r2SCAN run on SrSnTeO6 (space group P312), (11-22) surface finished: surface energy per unit area = 1.06 J/m^2